Simulation summary

Nb2MoS6 in C2/m by r2SCAN+rVV10 -> Fermi-level DOS projected onto Mo 4d orbitals (per eV per Mo atom) 0.76, Fermi-level DOS projected onto Nb 4d orbitals (per eV per Nb atom) 0.36, Fermi-level DOS projected onto S 3p orbitals (per eV per S atom) 0.19
Sr2Mg3Ag in R-3m by r2SCAN meta-GGA -> Fermi-level DOS projected onto Sr 4d orbitals (per eV per Sr atom) 1.04, Fermi-level DOS projected onto Ag 4d orbitals (per eV per Ag atom) 0.028
monoclinic CsCuTe4U in #11 by r2SCAN+rVV10 -> Fermi-level DOS projected onto Cu 3d orbitals (per eV per Cu atom) 0.095, Fermi-level DOS projected onto U 6d orbitals (per eV per U atom) 0.039, Fermi-level DOS projected onto U 5f orbitals (per eV per U atom) 0.33, Fermi-level DOS projected onto Te 5s orbitals (per eV per Te atom) 0.008, Fermi-level DOS projected onto Te 5p orbitals (per eV per Te atom) 0.14
hexagonal Ir2K3MgO9 in #194 by r2SCAN meta-GGA -> Fermi-level DOS projected onto Ir 5d orbitals (per eV per Ir atom) 0.52, Fermi-level DOS projected onto O 2p orbitals (per eV per O atom) 0.19
tetragonal As4GaSr4 in #137 by r2SCAN+rVV10 -> Fermi-level DOS projected onto Sr 4d orbitals (per eV per Sr atom) 0.17, Fermi-level DOS projected onto Ga 4s orbitals (per eV per Ga atom) 0.001, Fermi-level DOS projected onto Ga 4p orbitals (per eV per Ga atom) 0.006, Fermi-level DOS projected onto As 4s orbitals (per eV per As atom) 0.005, Fermi-level DOS projected onto As 4p orbitals (per eV per As atom) 0.98
tetragonal AlFe2Mo in #123 by r2SCAN meta-GGA -> Fermi-level DOS projected onto Fe 3d orbitals (per eV per Fe atom) 0.76, Fermi-level DOS projected onto Mo 4d orbitals (per eV per Mo atom) 0.76, Fermi-level DOS projected onto Al 3p orbitals (per eV per Al atom) 0.15
orthorhombic Mg5PtRh2 in #55 by r2SCAN meta-GGA -> Fermi-level DOS projected onto Rh 4d orbitals (per eV per Rh atom) 0.63, Fermi-level DOS projected onto Pt 5d orbitals (per eV per Pt atom) 0.18
tetragonal Au2MgZr2 in #127 by r2SCAN meta-GGA -> Fermi-level DOS projected onto Zr 4d orbitals (per eV per Zr atom) 1.12, Fermi-level DOS projected onto Au 5d orbitals (per eV per Au atom) 0.10
hexagonal CdCeTl in #194 by r2SCAN meta-GGA -> Fermi-level DOS projected onto Ce 5d orbitals (per eV per Ce atom) 0.67, Fermi-level DOS projected onto Ce 4f orbitals (per eV per Ce atom) 0.35, Fermi-level DOS projected onto Cd 4d orbitals (per eV per Cd atom) 0.014, Fermi-level DOS projected onto Tl 6s orbitals (per eV per Tl atom) 0.013, Fermi-level DOS projected onto Tl 6p orbitals (per eV per Tl atom) 0.45
MgAgZn2 in I-4m2 by r2SCAN meta-GGA -> Fermi-level DOS projected onto Ag 4d orbitals (per eV per Ag atom) 0.026, Fermi-level DOS projected onto Zn 3d orbitals (per eV per Zn atom) 0.004
La4YSe7 in Cm by r2SCAN+rVV10 -> Fermi-level DOS projected onto La 5d orbitals (per eV per La atom) 0.28, Fermi-level DOS projected onto La 4f orbitals (per eV per La atom) 0.053, Fermi-level DOS projected onto Y 4d orbitals (per eV per Y atom) 0.27, Fermi-level DOS projected onto Se 4p orbitals (per eV per Se atom) 0.018
monoclinic AlMo8V2 in #12 by r2SCAN meta-GGA -> Fermi-level DOS projected onto V 3d orbitals (per eV per V atom) 0.67, Fermi-level DOS projected onto Mo 4d orbitals (per eV per Mo atom) 0.61, Fermi-level DOS projected onto Al 3p orbitals (per eV per Al atom) 0.24
monoclinic Ge2S3SbY6 in #12 by r2SCAN meta-GGA -> Fermi-level DOS projected onto Y 4d orbitals (per eV per Y atom) 0.28, Fermi-level DOS projected onto Ge 4s orbitals (per eV per Ge atom) 0.001, Fermi-level DOS projected onto Ge 4p orbitals (per eV per Ge atom) 0.099, Fermi-level DOS projected onto Sb 5s orbitals (per eV per Sb atom) 0.001, Fermi-level DOS projected onto Sb 5p orbitals (per eV per Sb atom) 0.081, Fermi-level DOS projected onto S 3p orbitals (per eV per S atom) 0.037
Fe3RuIr4 in Pmma by r2SCAN meta-GGA -> Fermi-level DOS projected onto Fe 3d orbitals (per eV per Fe atom) 0.58, Fermi-level DOS projected onto Ru 4d orbitals (per eV per Ru atom) 1.04, Fermi-level DOS projected onto Ir 5d orbitals (per eV per Ir atom) 0.56
hexagonal Ca3Ga3NiSi2 in #189 by r2SCAN meta-GGA -> Fermi-level DOS projected onto Ca 3d orbitals (per eV per Ca atom) 0.21, Fermi-level DOS projected onto Ni 3d orbitals (per eV per Ni atom) 0.23, Fermi-level DOS projected onto Ga 4s orbitals (per eV per Ga atom) 0.051, Fermi-level DOS projected onto Ga 4p orbitals (per eV per Ga atom) 0.25, Fermi-level DOS projected onto Si 3p orbitals (per eV per Si atom) 0.32
orthorhombic La2Pd2Pt6Sb in #38 by r2SCAN meta-GGA -> Fermi-level DOS projected onto La 5d orbitals (per eV per La atom) 0.32, Fermi-level DOS projected onto La 4f orbitals (per eV per La atom) 0.044, Fermi-level DOS projected onto Pd 4d orbitals (per eV per Pd atom) 0.32, Fermi-level DOS projected onto Pt 5d orbitals (per eV per Pt atom) 0.37, Fermi-level DOS projected onto Sb 5s orbitals (per eV per Sb atom) 0.059, Fermi-level DOS projected onto Sb 5p orbitals (per eV per Sb atom) 0.37